Simulation summary

r2SCAN meta-GGA run on zinc-blende GaSb in F-43m, Si-H pair (Si(Sb)–H(i)), charge 0, C3v symmetry, local vibrational mode: the 3rd highest of 4, 2-fold degenerate finished: harmonic wavenumber = 356 cm-1, harmonic wavenumber (64-site cell, one k-point) = 359 cm-1, harmonic wavenumber (³⁰Si in place of ²⁸Si at the defect's Si) = 348 cm-1
r2SCAN meta-GGA run on monoclinic HfO2 in P2_1/c, Nb-Si pair (NbHf–SiHf), charge -1, C1 symmetry finished: mean distance from Si to 2 O neighbours (for the defect's Si) = 1.714 Å, net spin moment = 2 μB
ωB97M-V//ωB97X-D3(BJ) run on reactant complex (RC) of the oxidative addition RhCl(CO)2(g) + H2S(g) → RhH(SH)Cl(CO)2(g), singlet (remark: not checked against measurements) finished: enthalpy at 298 K relative to the separated reactants = -109.2 kJ/mol
G0W0@ωB97X-D3(BJ)//ωB97X-D3(BJ) run on gaseous IrCl3(NH2), name: amidotrichloroiridium (remark: not checked against measurements) finished: binding energy of occupied level 19 (counted from the highest, with levels of like energy grouped) = 24.6 eV, binding energy of occupied level 20 (counted from the highest, with levels of like energy grouped) = 25.2 eV, binding energy of occupied level 21 (counted from the highest, with levels of like energy grouped) = 28.3 eV
r²SCAN+rVV10 run on a-Ta3N5, one H2 molecule, at one cell's bottleneck, in a ring of 4 Ta and 4 N atoms, centred 1.9 Å from the nearest atom of the undisturbed glass, closest contact H to N 1.90 Å, at the transition state (remark: a learned potential made the glass; bonds of the glass change; for the intact gas, which may also react with the glass) finished: harmonic wavenumber of the guest with the glass held still (highest mode) = 3810 cm-1, harmonic wavenumber of the guest with the glass held still (2nd highest mode) = 1310 cm-1, harmonic wavenumber of the guest with the glass held still (3rd highest mode) = 1090 cm-1, harmonic wavenumber of the guest with the glass held still (4th highest mode) = 690 cm-1, harmonic wavenumber of the guest with the glass held still (5th highest mode) = 490 cm-1
r²SCAN+rVV10//rev-vdW-DF2 run on dissociation of adsorbed N2H4 into 2 NH2* on Ir(111) precovered with 1.9 EtCp nm⁻², 1.61 nm² cell (remark: not checked against measurements) finished: reaction energy (each species adsorbed separately) = -1.16 eV
r²SCAN+rVV10 run on bare bixbyite In2O3(111), Cl atom (bonded to 2 In of the surface) of reacted SiHCl3 (split into Cl2HSi (on O) and Cl (on In)), coverage 0.56 per nm² (remark: other products may be lower) finished: shortest bond length Cl-In (to the surface) = 2.67 Å, longest bond length Cl-In (to the surface) = 2.71 Å, height above the adsorbate-free surface's top heavy atom = 0.9 Å
r²SCAN on HSE06 geometries run on wurtzite GaN in P63mc, Mn on Ga's site next to a vacancy of N, charge 0, spin 5/2, about Cs symmetry, nucleus: Ga with 4 N at 1.91 to 1.96 Å, 3.19 Å from the atom with the most spin, mean of 2 alike finished: quadrupole coupling eQVzz/h of ⁶⁹Ga = -8.97 MHz, net spin on the atom (in its Voronoi cell) = 0.011 electrons
harmonic transition-state theory on rev-vdW-DF2 run on reaction Al(dmap)(CH3)* → Al(dmap)* + CH3* on Al/Cu-terminated η2-CuAl(001) (axes b < c < a), dmap: 1-dimethylamino-2-propoxide (remark: this method missed its lab check on barriers; the barrier may be too low, as DFT didn't follow the whole path) finished: log10 of the forward rate constant in s⁻¹ (200 °C) = 4.2, log10 of the forward rate constant in s⁻¹ (300 °C) = 5.8, log10 of the forward rate constant in s⁻¹ (400 °C) = 6.8, log10 of the backward rate constant in s⁻¹ (300 °C, per site at unit coverages) = 4.7
RPBE//rev-vdW-DF2 run on P/θ-CuAl2(101) (Al/Cu-terminated), atomic adlayer, 1.41 nm² cell (remark: not checked against measurements) finished: mean formation energy per adsorbate (0.7 per nm², against PH3(g) and H2(g)) = -0.47 eV, mean formation energy per adsorbate (2.1 per nm², against PH3(g) and H2(g)) = -0.61 eV, mean formation energy per adsorbate (4.3 per nm², against PH3(g) and H2(g)) = -0.62 eV
PBEsol ΔSCF on HSE06 geometries run on film of HfO2 on SiO2-covered Si(110), O atom (bonded to 2 Hf at 1.89 to 2.06 Å with an angle of 132°; 3.4 Å from the defect's centre; 3.2 Å into the amorphous HfO2 from the SiO2/HfO2 interface nearest the channel's lower face) at interstitial H (charge -1; 3.7 Å into the amorphous HfO2 from the SiO2/HfO2 interface nearest the channel's lower face) in a stack (remark: atoms' shifts narrowly missed their lab check; one small model of the interface; includes a wider rearrangement of the stack; includes this model's interface dipole) finished: core-level O 1s binding-energy shift (relative to the mean line inside the amorphous SiO2 on the channel's upper face without the defect) = -2.63 eV, initial-state part of the O 1s shift (relative to the mean line inside the amorphous SiO2 on the channel's upper face without the defect) = -1.37 eV, final-state (screening) part of the O 1s shift (relative to the mean line inside the amorphous SiO2 on the channel's upper face without the defect) = -1.26 eV
r2SCAN meta-GGA run on amorphous In-Ga-Zn oxide (In:Ga:Zn = 10:1:1), In atom (bonded to 5 O; 3.41 Å from the defect) at interstitial H (charge -1; as a hydroxyl; nearest metals In at 2.4 Å, In at 2.7 Å, In at 2.8 Å, Ga at 2.9 Å and In at 3.4 Å) (remark: such values missed their lab check, which had only other elements; a learned potential made the glass; the structure isn't a minimum in HSE06; it may ionize in a larger cell; metals trap two of the electrons, and in HSE06 such forms are almost never as stable as charge +1; includes a lasting rearrangement of the glass) finished: quadrupole coupling C_Q of ¹¹⁵In = -188 MHz, field-gradient asymmetry η = 0.63
DD-PBE0 run on H_i in a-In-Y-O (In:Y = 5:1), mean over sites (remark: a learned potential made the glass; not checked against measurements; leaves out levels buried in the valence band, so may be too shallow; some of its traps are shallow in r2SCAN, and may ionise in a larger cell) finished: filled Kohn-Sham defect level relative to the conduction band minimum (charge -1, as a hydroxyl beside two trapped electrons) = -1.37 eV
HSE06 ΔSCF on r²SCAN+rVV10 geometries run on hydroxylated α-Al2O3 (0001) facet with bridge-bonded OH at a surface concentration of 15.3/nm², C atom (in C4H13AlNO; bonded to 3 H and C) of the adsorbed product of the step O-AlH2(NEtMe2)* + H2O → O-AlH(OH)(NEtMe2)* + H2 (earlier: AlH3(NEtMe2) binds at O-H and loses H as H2), coverage 0.73 per nm² (remark: its lab check passed, but had no case like this; the product may have lower forms) finished: core-level C 1s binding energy (from the vacuum level of the adsorbate-free surface, calibrated to one measured line) = 289.14 eV
PBEsol on rescaled r²SCAN geometries run on Re in P6_3/mmc, freestanding nanowire (growth direction [2-1-10], diameter 0.64 nm), 6 atoms per repeat (remark: this method missed its lab check on elements' work functions) finished: work function = 4.40 eV
HSE06 hybrid DFT run on hexagonal La2O3, substitutional Cr on the La site (CrLa), net spin 1 μB at charge +2 and 2 μB at charge +1 (remark: the host also self-traps holes; such energies were too low in their lab check) finished: vertical emission energy if radiative (hole capture at charge +1) = 0.13 eV, vertical photoionization energy (hole release from charge +2) = 2.64 eV
r2SCAN meta-GGA run on amorphous In-Zn oxide (In:Zn = 1:1), O atom (bonded to 2 In and 2 Zn; 3.51 Å from the defect) at an O vacancy (charge 0; the missing O was bonded to 4 In; nearest metals In at 1.4 Å, In at 2.0 Å, In at 2.4 Å, In at 2.5 Å and Zn at 3.3 Å) (remark: such values missed their lab check; a learned potential made the glass) finished: quadrupole coupling C_Q of ¹⁷O = 2.04 MHz, field-gradient asymmetry η = 0.83
r2SCAN meta-GGA run on zinc-blende SiGe, C-H pair (C(Si)–H(i)), an ordered alloy, charge 0, C3v symmetry, atom: the defect's H, with 1 C as neighbours finished: single-atom (Einstein) wavenumber (stiffest axis, with all other atoms held) = 2611 cm-1, single-atom (Einstein) wavenumber (middle axis, with all other atoms held) = 915 cm-1, single-atom (Einstein) wavenumber (softest axis, with all other atoms held) = 915 cm-1
PBEsol ΔSCF on r²SCAN+rVV10 geometries run on bare cubic TaN(100), distorted, Si atom (in SiH2; bonded to 2 H, and to N of the surface) of reacted SiH3Cl (split into SiH2 (on N and Ta), H (on Ta) and Cl (on Ta)), coverage 0.65 per nm² (remark: not checked against measurements; the thin slab distorts; the surface is metastable, as it has a lower form; the slab is probably too thin, so it may be 0.4 eV off; other products may be lower) finished: core-level Si 2p3/2 binding-energy shift (relative to Si bonded to 3 H and Cl in gaseous SiH3Cl, after adding the adsorbate-free surface's work function) = -3.93 eV
r²SCAN+rVV10 run on clean Cu(110), surface Cu atom (bonded to H and 7 Cu, and to Si of the adsorbate; 0.1 Å above the adsorbate-free surface's top heavy atom; one of 3 alike) beside the adsorbed product of the step SiH4 → SiH3* + H*, coverage 0.93 per nm² (remark: the product may have lower forms) finished: bond length Cu-H = 1.67 Å, shortest bond length Cu-Cu = 2.46 Å, longest bond length Cu-Cu = 2.56 Å, bond length Cu-Si (to the adsorbate) = 2.36 Å
PBEsol + transition-state theory with r²SCAN vibrations run on ReAl6 in Cmcm, 0.2 at.% excess Al (remark: the same calculation in r2SCAN missed its lab check on diffusion in compounds; a lower path may exist) finished: Arrhenius activation energy at 300 °C of the net-transport (not tracer) diffusivity of Al (along b) = 1.78 eV, log10 of the net-transport (not tracer) diffusivity of Al in cm²/s at 100 °C (along b) = -26.6, log10 of the net-transport (not tracer) diffusivity of Al in cm²/s at 300 °C (along b) = -18.2, log10 of the net-transport (not tracer) diffusivity of Al in cm²/s at 400 °C (along b) = -15.9
RPBE//rev-vdW-DF2 run on the reaction AlH3(N(CH3)3)* → AlH3* + N(CH3)3* on Mo(110) precovered with 2.3 acac per nm², 1.75 nm² cell, acac: acetylacetonate (remark: the layer has a lower arrangement that the search missed; the clean surface was searched harder than the layer; only an estimate, as no saddle converged; the clean surface's cell may differ in width) finished: energy of the transition state less that on the clean surface, both relative to the gas = 0.54 eV
rev-vdW-DF2 run on Rh(Me-amd)(CO)2 adsorbed on Rh(111) precovered with 11.4 Al per nm², 1.57 nm² cell, Me-amd: N,N'-dimethylacetamidinate (remark: this method missed its lab check on clean surfaces; the surface itself rearranges; the layer rearranges into a higher form than its reference, and a lower one may exist; an adsorbed state may be short-lived; it may split as it lands; a ligand is bound by another atom than usual; the layer has a lower arrangement that the search missed; the search may have missed a lower arrangement of the layer; it binds differently on the clean surface) finished: change in adsorption energy from the clean surface (positive if weaker) = -0.11 eV
LAK on r²SCAN geometries run on C-substituted GaP (F-43m, Ga-site dopant fraction 6.25%, dopant concentration 1.5×10²¹ cm⁻³), periodic array of neutral dopants, at the undoped r2SCAN lattice, no spin-orbit coupling (remark: not checked against measurements) finished: computed mean energy of the majority-spin impurity band in the gap (above the valence band edge) = 1.66 eV, computed bottom of the majority-spin impurity band in the gap (above the valence band edge) = 1.17 eV, computed top of the majority-spin impurity band in the gap (above the valence band edge) = 1.80 eV, filling of the majority-spin impurity band in the gap = 83 %, share on C of the majority-spin impurity band in the gap = 19 %, share on C's neighbors of the majority-spin impurity band in the gap = 36 %